DFT results

[r²SCAN+rVV10] Ac1 Eu1 S2 (P4/mmm): states at the Fermi level = 0.31 per eV per atom